Calculated properties

When PtPdI4 (Pc) is calculated with DFT (LDA), the energy of formation is -0.58 eV per atom.